DFT results

* Ti6O in P-31m: PBEsol formation energy from the elements -0.86 eV/atom
* YZrP2 in R-3m: PBEsol formation energy from the elements -1.58 eV/atom
* WPt2In in P4/mmm: PBEsol formation energy from the elements -0.26 eV/atom
* YLuTa2O8 in C2: HSE06 formation energy from the elements -3.38 eV/atom
* VPd5 in Cmmm: PBEsol formation energy from the elements -0.22 eV/atom
* MgSiPBi in I212121: LDA+SOC (remark: doubtful: it includes the strain energy of another functional's geometry) formation energy from the elements -0.05 eV/atom
* ordered HgSe0.4Te0.6 in R3m: LDA formation energy from the elements -0.13 eV/atom
* Na2Be2AsP in C2/m: PET-MAD-S 1.6+D3(BJ) (machine-learned potential) formation energy from the elements -0.56 eV/atom
* In5Sn in C2: AM05 (remark: doubtful: it includes the strain energy of another functional's geometry) formation energy from the elements 0.01 eV/atom
* Nb3Ru4Ag in I4/mmm: optB88-vdW formation energy from the elements -0.12 eV/atom
* MoRhP in P-62m: LDA (remark: doubtful: it includes the strain energy of another functional's geometry) formation energy from the elements -0.66 eV/atom
* TiV2TaSi4 in Pmm2: HSE06 (remark: doubtful: it includes the strain energy of another functional's geometry) formation energy from the elements -0.38 eV/atom
* Mo2Ru in Cmme: SevenNet-l3i5 (machine-learned potential) formation energy from the elements 0.12 eV/atom
* YNi4Ga in Cmmm: r²SCAN formation energy from the elements -0.47 eV/atom
* Sn3HfO8 in Immm: PBEsol formation energy from the elements -2.16 eV/atom
* CsLi2F3 in I4/mmm: HSE06 formation energy from the elements -2.88 eV/atom
* NbSn3S2Se6 in P3m1: r²SCAN+D3(BJ)+SOC formation energy from the elements -0.37 eV/atom
* NaAuF4 in I4/mcm: HSE06 formation energy from the elements -1.78 eV/atom
* SnS2 in Pbcn: rMS-RPBEl formation energy from the elements -0.11 eV/atom [observed: SnS2 (P-3m1): formation enthalpy = -167 kJ/mol (298 K)]
* RaAuSF in P4/nmm: r²SCAN formation energy from the elements -2.02 eV/atom
* ScTaN2O in Fmm2: PBEsol formation energy from the elements -1.82 eV/atom
* Rb3AuI2 in Immm: PET-MAD-S 1.6 (machine-learned potential) formation energy from the elements -1.30 eV/atom
* NbVO5 in P21/m: SCAN+rVV10 (remark: doubtful: the cell isn't fully relaxed) formation energy from the elements -2.71 eV/atom
* Ca3SiO5 in P-43m: LDA formation energy from the elements -3.37 eV/atom [observed: Ca3SiO5 (phase not stated): formation enthalpy = -699.5 kcal/mol, or -3.37 eV/atom (298 K)]
* LaZnSi in I-4m2: MACE-MPA-0 (machine-learned potential) formation energy from the elements -0.64 eV/atom
* MgTaGe in P4/nmm: r²SCAN formation energy from the elements -0.29 eV/atom
* Ba2MgPd in R3m: HSE06 (remark: doubtful: it includes the strain energy of another functional's geometry) formation energy from the elements -0.41 eV/atom
* Ba2MgInZn2Ga4 in C222: r²SCAN+D3(BJ) formation energy from the elements -0.43 eV/atom
* Ru3WO8 in Immm: BLYP (remark: doubtful: it includes the strain energy of another functional's geometry) formation energy from the elements -1.45 eV/atom
* Zr3TiC in Pm-3m: LDA formation energy from the elements -0.24 eV/atom
* SrTiIrGa in F-43m: vdW-DF3-opt1 formation energy from the elements -0.18 eV/atom
* LaCuO2 in Pmma: PBEsol formation energy from the elements -2.04 eV/atom